When Pt (Fm-3m) is calculated with GGA-PBEsol (remark: doubtful), the density of states within about 0.4 eV of the Fermi level is 1.486 states/eV per atom.
We ran r²SCAN+D3(BJ) on a neutral Se vacancy in trigonal GeSSe (P-3m1) (54 atoms per supercell) and found that its density of states within about 0.4 eV of the Fermi level is 0.145 states/eV per atom.
When O substituting for C (site 1 of 8) in monoclinic ordered HfTa1.5Nb1.5C4 (Cm) (doped with 6.25% oxygen) is calculated with GGA-PBEsol, the density of states within about 0.4 eV of the Fermi level is 0.290 states/eV per atom.
We ran GGA-PBE on CaCu5-type LaNi5 (P6/mmm) and found that its density of states within about 0.4 eV of the Fermi level is 1.110 states/eV per atom, its spin polarisation near the Fermi level is -32.88 % and its largest spin moment on one atom is 0.342 μB.
We ran GGA-PBE on a neutral Hf vacancy in hexagonal hafnium nitride (P6_3/mmc) (36-atom simulation cell, -3% equibiaxial strain parallel to (0001)) and found that its density of states within about 0.4 eV of the Fermi level is 0.265 states/eV per atom.
When Ge substituting for Si (next to 4 Pd and 2 Pt) in PtPdSi2 (P4mm) (1 in 16) is calculated with r²SCAN, the density of states within about 0.4 eV of the Fermi level is 0.210 states/eV per atom.
We ran r²SCAN+SOC on tetragonal LiPt3CdZn3 (P-4m2) and found that its density of states within about 0.4 eV of the Fermi level is 0.316 states/eV per atom.
When monoclinic FeNi4 (C2/m) is calculated with GGA-PBE, the density of states within about 0.4 eV of the Fermi level is 1.163 states/eV per atom, the spin polarisation near the Fermi level is -61.68 % and the largest spin moment on one atom is 2.797 μB.
We ran vdW-DF-C09 on cubic Cd3In (Pm-3m) and found that its density of states within about 0.4 eV of the Fermi level is 0.339 states/eV per atom.
When Ni substituting for Co (site 8 of 8) in trigonal Co4Cu3 (P3m1) (doped with 12.5% nickel) is calculated with WC, the density of states within about 0.4 eV of the Fermi level is 0.769 states/eV per atom, the spin polarisation near the Fermi level is -50.05 %, the net spin moment of the cell is 11.48 μB and the largest spin moment on one atom is 1.593 μB.
We ran r²SCAN+rVV10 on orthorhombic Hf2Ti2NbC4N (Imm2) and found that its density of states within about 0.4 eV of the Fermi level is 0.232 states/eV per atom.
When orthorhombic FePtPdNi (Pmmm) is calculated with GGA-PBE, the density of states within about 0.4 eV of the Fermi level is 0.857 states/eV per atom, the spin polarisation near the Fermi level is -52.18 % and the largest spin moment on one atom is 3.126 μB.
We ran rSCAN on Ti8Al2C3N3 (P3m1) and found that its density of states within about 0.4 eV of the Fermi level is 0.411 states/eV per atom.
We ran DFT-LDA on MgY2 (R32) and found that its density of states within about 0.4 eV of the Fermi level is 1.265 states/eV per atom.
We ran r²SCAN+SOC on Nb2V2CN3 (Imm2) (remark: doubtful) and found that its density of states within about 0.4 eV of the Fermi level is 0.423 states/eV per atom.
We ran DFT-LDA on a neutral Cu vacancy in Sn3CuO4 (P4mm) (32-atom cell) and found that its density of states within about 0.4 eV of the Fermi level is 0.245 states/eV per atom.